Computed values

## HfTa2Al4 [I4/mmm]
r²SCAN results
resistivity from phonons at 300 K (in the basal plane): 44.97 μΩ cm
resistivity from phonons at 300 K (along c): 39.15 μΩ cm
electron-phonon coupling constant λ: 0.232
electrons' mean free path at 300 K: 10.57 nm

## ZnZr₃N₄ [I4/mmm], with the lattice vectors of MgZr₃N₄
r²SCAN results
resistivity from phonons at 300 K (in the basal plane): 25.56 μΩ cm
resistivity from phonons at 300 K (along c): 66.97 μΩ cm
electron-phonon coupling constant λ: 0.812
electrons' mean free path at 300 K: 4.163 nm

## Zr₂SbS [R3m]
r²SCAN results
resistivity from phonons at 300 K (in the basal plane): 38.48 μΩ cm
resistivity from phonons at 300 K (along c): 37.05 μΩ cm
electron-phonon coupling constant λ: 0.699
electrons' mean free path at 300 K: 3.760 nm

## NbNi [P4/mmm]
r²SCAN results
resistivity from phonons at 300 K (in the basal plane): 15.96 μΩ cm
resistivity from phonons at 300 K (along c): 13.86 μΩ cm
electron-phonon coupling constant λ: 0.609
electrons' mean free path at 300 K: 4.525 nm
expt.: NbNi (amorphous): resistivity = 195 μΩ cm (metallic glass)

## fcc gold, +0.75% axial strain in the [111] direction
PBEsol results
resistivity from phonons at 300 K (in the basal plane): 2.385 μΩ cm
resistivity from phonons at 300 K (along c): 2.465 μΩ cm
electron-phonon coupling constant λ: 0.168
electrons' mean free path at 300 K: 36.15 nm
expt.: unstrained Au (Fm-3m): resistivity = 2.35 μΩ cm (bulk), electron–phonon coupling constant = 0.13 (femtosecond pump-probe reflectivity); unstrained Au (fcc, Fm-3m): resistivity = 2.2 μΩ cm (293 K)

## MgLaIr₂Ge₂ [P3̄m1]
r²SCAN results
resistivity from phonons at 300 K (in the basal plane): 25.90 μΩ cm
resistivity from phonons at 300 K (along c): 42.66 μΩ cm
electron-phonon coupling constant λ: 0.538
electrons' mean free path at 300 K: 4.919 nm

## Ti4AsInN2 [P-6m2], on the lattice of Ti4AuInN2
r²SCAN results
resistivity from phonons at 300 K (in the basal plane): 79.98 μΩ cm
resistivity from phonons at 300 K (along c): 62.73 μΩ cm
electron-phonon coupling constant λ: 0.502
electrons' mean free path at 300 K: 3.617 nm

## Sr2Ga3Al [P-6m2]
PBEsol results
resistivity from phonons at 300 K (in the basal plane): 28.89 μΩ cm
resistivity from phonons at 300 K (along c): 68.33 μΩ cm
electron-phonon coupling constant λ: 0.410
electrons' mean free path at 300 K: 6.585 nm

## Sc3Rh2Pt [P4/mmm]
PBEsol results
resistivity from phonons at 300 K (in the basal plane): 10.41 μΩ cm
resistivity from phonons at 300 K (along c): 6.640 μΩ cm
electron-phonon coupling constant λ: 0.209
electrons' mean free path at 300 K: 15.36 nm

## Ti₃Ru [P4/mmm]
r²SCAN results
resistivity from phonons at 300 K (in the basal plane): 37.28 μΩ cm
resistivity from phonons at 300 K (along c): 62.73 μΩ cm
electron-phonon coupling constant λ: 1.037
electrons' mean free path at 300 K: 2.430 nm

## AuAg [P3̄m1]
r²SCAN results
resistivity from phonons at 300 K (in the basal plane): 2.736 μΩ cm
resistivity from phonons at 300 K (along c): 4.395 μΩ cm
electron-phonon coupling constant λ: 0.211
electrons' mean free path at 300 K: 29.85 nm

## NbNiSi [P6̄2m]
r²SCAN results
resistivity from phonons at 300 K (in the basal plane): 190.2 μΩ cm
resistivity from phonons at 300 K (along c): 70.64 μΩ cm
electron-phonon coupling constant λ: 0.652
electrons' mean free path at 300 K: 2.261 nm

## Ir₅In [P6̄2m]
r²SCAN results
resistivity from phonons at 300 K (in the basal plane): 36.35 μΩ cm
resistivity from phonons at 300 K (along c): 25.29 μΩ cm
electron-phonon coupling constant λ: 0.383
electrons' mean free path at 300 K: 4.192 nm

## La₂CdCuSi₂ [P6̄m2]
PBEsol results
remark: doubtful
resistivity from phonons at 300 K (in the basal plane): 170.1 μΩ cm
resistivity from phonons at 300 K (along c): 322.7 μΩ cm
electron-phonon coupling constant λ: 1.186
electrons' mean free path at 300 K: 1.163 nm

## WNb3C3 [R3m]
r²SCAN results
resistivity from phonons at 300 K (in the basal plane): 36.25 μΩ cm
resistivity from phonons at 300 K (along c): 60.03 μΩ cm
electron-phonon coupling constant λ: 0.504
electrons' mean free path at 300 K: 4.118 nm

## fcc platinum, uniaxially strained by +3% along [001], zero transverse strain
PBEsol results
resistivity from phonons at 300 K (in the basal plane): 9.365 μΩ cm
resistivity from phonons at 300 K (along c): 9.104 μΩ cm
electron-phonon coupling constant λ: 0.592
electrons' mean free path at 300 K: 5.140 nm
expt.: unstrained Pt (Fm-3m): resistivity = 9.8 μΩ cm (293 K, conductivity), electron–phonon coupling constant = 0.6 (empirical, from tunnelling, Tc and specific heat); unstrained Pt (face-centered cubic, Fm-3m): resistivity = 10.6 μΩ cm